Crystal, Space group, System, Method, Remark, Substitution energy [eV]
RhSr₂BaO₅, Immm, "In on the Rh site, site fraction 1/4", PBEsol, -, -0.65
rock-salt SrO, Fm-3m, "Lu substituting for Sr, 1 in 16", HSE06, doubtful: it includes the strain energy of another functional's geometry, 0.21
AuAgBa₄O₆, Cmcm, "P on the O site (site 3 of 3), site fraction 1/12", SevenNet-0+D3(BJ) (machine-learned potential), -, 4.06
IrGe4, P3121, "Zr substituting for Ir, 1 in 6", PBEsol, -, 1.87
Al2AsSb, Cm, "Se substituting for Sb (site 1 of 3), 1 in 8", PBEsol, -, -1.27
W2RuNi, P4/mmm, "Ir substituting for Ru, 1 in 8", MACE-MPA-0 (machine-learned potential), -, -0.49
ZnLa₃N, R3̄c, "F on the N site, site fraction 1/6", r2SCAN, -, -2.21
alpha-chromium, -, "substitutional Lu, site fraction 1/32", HSE06, -, 3.50
LN-type zinc metastannate, -, "Mo on the Sn site, site fraction 1/8", PBEsol, -, 0.38
Na2H4BO4Cl, P4/nmm, "Te substituting for Cl, 1 in 4", SevenNet-l3i5 (machine-learned potential), -, 3.27
SnTaHf₂S₈, P3m1, "La on the Hf site (site 2 of 2), site fraction 1/8", PET-OMAD-S (machine-learned potential), doubtful: it includes the strain energy of another functional's geometry, 2.00
WBaN₃, P1, "S on the N site (site 5 of 6), site fraction 1/18", AM05, doubtful: it includes the strain energy of another functional's geometry, 0.52
Ba₂Pd₄As₃Bi, C222, "Ag on the Pd site (site 2 of 3), site fraction 1/12", OFR2, doubtful: it includes the strain energy of another functional's geometry, 0.53
AlIn₇Ba₂, C222, "Pb on the In site (site 1 of 5), site fraction 1/21", r2SCAN, -, 0.28
paolovite (SnPd₂), -, "Al on the Sn site, site fraction 1/8", SevenNet-l3i5 (machine-learned potential), -, -0.80
LaPd6Bi, P4/mmm, "Ni substituting for Pd (next to 4 La and 8 Pd), 1 in 24", r2SCAN, -, 1.23
Au₃Ca₄Sb, I4/mmm, "Ni on the Au site (14-fold site), site fraction 1/12", PBEsol, -, 1.97
Cd₅MgS₆, P3m1, "Te on the S site (site 2 of 6), site fraction 1/18", PET-OMat-S (machine-learned potential), -, 0.65
Ni₄RhNb, F4̄3m, "Ta on the Nb site, site fraction 1/4", vdW-DF, doubtful: it includes the strain energy of another functional's geometry, -0.16
In2HgTe2, P-1, "Cd substituting for In (next to 2 Hg and 4 Te), 1 in 12", PET-OMat-S (machine-learned potential), -, 0.01
H₆PNO₄, I4̄2d, "Ge on the P site, site fraction 1/4", HSE06, doubtful: it includes the strain energy of another functional's geometry, 5.05
Nb4InGaB2, P-6m2, "Zn substituting for Ga, 1 in 4", r2SCAN, -, 0.87
Ga₄P₃As, Pm, "S on the P site (site 5 of 6), site fraction 1/12", HSE06, doubtful: it includes the strain energy of another functional's geometry, 0.88
Sn₅La₂, P2/m, "Ba on the La site (12-fold site), site fraction 1/8", r2SCAN, doubtful, 0.93